First-principles data

Formula  Space group  Case  Method  Remark  Result
Bi₂SeO₆  Ccce  -  r²SCAN  -  median energy of the optical transitions 6.974 eV
MgZn2Hg2Te5  Imm2  -  PET-OMat-S (machine-learned potential)  -  bulk modulus 37 GPa
ordered AlP₀.₂As₀.₈  R3̄m  +1.2% [0001] uniaxial strain  GFN1-xTB (tight binding)  -  volume 16.7 Å³ per atom
ordered CdHf₀.₅Ti₀.₅O₃  R3  +3% [0001] uniaxial strain  N12  -  volume 12.5 Å³ per atom
Pb₃SnCd₂Te₆  P3m1  -  GGA-PBEsol  -  volume 30.8 Å³ per atom
GaLuO3  P2/m  -  SevenNet-0+D3(BJ) (machine-learned potential)  -  volume 17.7 Å³ per atom
Cu₂MgGeS₂Te₂  C2  -  r²SCAN  -  density 4.809 g/cm³; mean distance to the nearest neighbour 2.390 Å; lattice constant a 12.46 Å; lattice constant b 5.791 Å; lattice constant c 5.801 Å; β of the conventional cell 116.3 °
Cr₇Ga₃  C2/m  +1.5% [010] uniaxial strain  GGA-PBEsol  doubtful  density of states within about 0.2 eV of the Fermi level 0.504 states/eV per atom; spin polarisation near the Fermi level -17.66 %; largest spin moment on one atom 1.900 μB; energy relative to the unstrained cell 1.499 meV/atom; uniaxial stress, positive in tension 2.776 GPa